DFT results

crystal	space group	theory	modulus of rigidity [GPa]	modulus of elasticity [GPa]	Poisson's ratio	ρ [g/cm³]	bulk modulus of elasticity [GPa]	elastic anisotropy (universal index)
tetragonal Sc2TiInC	P4/mmm, tetragonal	r2SCAN	94.9	224	0.18	5.04	117	0.06
VFe6Al5	P2/m	r2SCAN	102	237	0.16	5.93	114	0.41